First-principles data

hydroxylated wurtzite ZnO(0001) with 5.6 bridging OH per nm², after adsorbing 3.7 HCl per nm², surface unit cell of 1.08 nm² by r²SCAN+rVV10 (remark: a rebuilt layer, which a real surface needn't reach; from a provisional projection; the polar slab has an unscreened field) -> mean Cl-Zn ICOHP (added Cl bonded to 1 Zn) -1.99 eV, mean Cl-Zn bond order ICOBI (added Cl bonded to 1 Zn) 0.29
a free-standing (100) film of 8 cation layers cut from anatase (I41/amd) TiO2, 2×1 cell, with 7 HF taken up on each face per 72 Å² cell by LDA on r²SCAN+rVV10 geometries (remark: not checked against measurements; some molecules are loosely bound and turn easily; sensitive to the arrangement of H) -> magnitude of the difference between its faces' vacuum levels 0.00 eV
wurtzite Al0.75Sc0.25N with La on 8.33% of the cation sites, stress-free, one quasi-random Al32Sc12La4N48 cell, uniform polarization reversal through the layered hexagonal structure by r2SCAN (remark: not checked against measurements) -> switching barrier 190.0 meV per formula unit, energy of the reversed state relative to the start, with the dopants left in place 22.0 meV per formula unit, spontaneous polarization (half the charge switched along c) 111.0 μC/cm²
reaction Ti(Cp)* → Ti(cyclo[CCHCHCHCH])* + H* on Si-terminated TiSi(210) (axes b < c < a) by harmonic transition-state theory on r²SCAN+rVV10//rev-vdW-DF2 (remark: the same calculation in rev-vdW-DF2 missed its lab check on barriers; the barrier may be too low, as DFT didn't follow the whole path) -> log10 of the forward rate constant in s⁻¹ (200 °C) 2.4, log10 of the forward rate constant in s⁻¹ (300 °C) 4.1, log10 of the forward rate constant in s⁻¹ (400 °C) 5.4, log10 of the backward rate constant in s⁻¹ (300 °C, per site at unit coverages) 7.1
amorphous SiO2 with 4.1 OH per nm², RuO4 adsorbed on a full inhibitor layer of methanesulfonic acid (bound by MeSO3H + OH* → CH3SO3* + H2O; 3.4 per nm²), less one molecule per cell,, 1.45 nm² cell by r²SCAN+rVV10 (remark: not checked against measurements; one patch of a glass that a learned potential made; the slab has a lower form) -> molecular adsorption energy (negative if bound) -0.61 eV
rhombohedral molybdenum disulfide, Ni interstitial, optimal growth conditions for doping, Ni at 0 eV on a chemical-potential scale where the pure element is 0 by r²SCAN+rVV10 with HSE06 band edges (remark: a lower state may be missing; not checked against measurements) -> formation energy with Fermi level at valence band top (charge +1) 0.21 eV, formation energy with Fermi level at valence band top (charge 0) 0.38 eV, formation energy with Fermi level in mid gap 0.38 eV
[Cr(H2O)6]^3+ + HO2^- <=> [Cr(HO2)(H2O)5]^2+ + H2O (aqueous), ligand, in any protonation state: peroxide by PBE0-D3(BJ)/SMD//B3LYP-D4 with no outer waters (remark: the same calculation in ωB97M-V/SMD missed its lab check; the method's mean absolute error on like measurements is 8.8 log units) -> log10 of the binding constant at 25 °C 23.8
aqueous conversion of [Cd(C2H3N3)(H2O)5]²⁺ (octahedral, singlet, ligand bound by 1 ring N, protonated at ring N) to [Cd(C2H3N3)(H2O)4]²⁺ (trigonal bipyramidal, singlet, ligand bound by 1 ring N, protonated at ring N), balanced by liquid water; ligand, in any protonation state: 1,2,4-triazole by ωB97M-V/SMD//B3LYP-D4 with no outer waters (remark: not checked against measurements) -> standard Gibbs energy change at 25 °C 6.1 kJ/mol
cubic boron arsenide, substitutional N impurity at the As site, charge q = 0, n_def = 1×10²⁰ cm⁻³ by r²SCAN + T-matrix and Boltzmann transport (remark: this method missed its lab check) -> lattice thermal conductivity at 300 K (free paths limited by boundaries to 20 nm) 19.3 W/(m K), lattice thermal conductivity at 300 K (free paths limited by boundaries to 100 nm) 55.8 W/(m K), lattice thermal conductivity at 300 K (free paths limited by boundaries to 1000 nm) 130 W/(m K)
reaction AlH3(N(CH3)3)(g) + MoO2I2(g) → Mo(s) + 1/2 AlI3(g) + 1/2 AlI(g) + HCN(g) + 2 CO(g) + 11/2 H2(g) by optB88-vdW//rev-vdW-DF2 (remark: this method missed its lab check, putting depositions too far uphill) -> electronic reaction energy 5.57 eV, reaction free energy with each gas at 1 bar (200 °C) -0.28 eV, reaction free energy with each gas at 1 bar (300 °C) -1.29 eV, reaction free energy with each gas at 1 bar (400 °C) -2.30 eV
the reaction SiHF* → SiH* + F* on Ru(0001) by harmonic transition-state theory on RPBE//rev-vdW-DF2 (remark: the barrier may be far too high, as the path may not begin at the reactant's lowest pose) -> log10 of the backward rate constant in s⁻¹ (300 °C, per site at unit coverages) 9.9
the aqueous cleavage of the Si-O bond of Si-OH at a corner of the cage Si4O6, whose other corners bear H (a cluster model of SiO2) by H3PO4, 3 further explicit waters, etchant at 1 mol/L, associative path by ωB97M-V/C-PCM//B3LYP-D4 (remark: this method missed its lab check; the change with temperature is unreliable) -> log10 of the Eyring rate per bond in s⁻¹ (80 °C, 1 mol/L of etchant) 3.9, log10 of the Eyring rate per bond in s⁻¹ (160 °C, 1 mol/L of etchant) 3.6
Si-substituted InP (F-43m, 3.12% Si occupancy on the In site, 6.1×10²⁰ cm⁻³), periodically repeated neutral impurity, at the pure host's r2SCAN+rVV10 lattice constants, SOC not included by LAK on r²SCAN geometries (remark: the same calculation in HSE06 missed its lab check) -> calculated change in the band gap on doping (between the host-like band edges) -0.097 eV
a-HfO2 surface after ligand exchange of 1.7 OH/nm² by Cl, starting from 6.7 OH/nm², surface unit cell of 1.20 nm² by HSE06//r²SCAN+rVV10 (remark: a rebuilt layer, which a real surface needn't reach; one patch of a glass that a learned potential made) -> shift of the vacuum level from the unmodified surface (against the potential deep in the slab) 0.58 eV
amorphous mixed oxide of indium, gallium and zinc in the atomic proportions 2:1:1, In atom (bonded to 6 O at 2.06 to 2.25 Å), quenched sample no. 6, free of defects by LAK on r²SCAN geometries (remark: such values missed their lab check, which had only other elements; a learned potential made the glass) -> quadrupole coupling C_Q of ¹¹⁵In -259 MHz
Rh(211) with adsorbed Al(CH3)3 by rev-vdW-DF2 (remark: this method missed its lab check on binding energies; some starts fell apart, so it may be short-lived) -> harmonic free energy of adsorption at 10 Pa (200 °C) -0.93 eV, harmonic free energy of adsorption at 10 Pa (300 °C) -0.64 eV, harmonic free energy of adsorption at 10 Pa (400 °C) -0.35 eV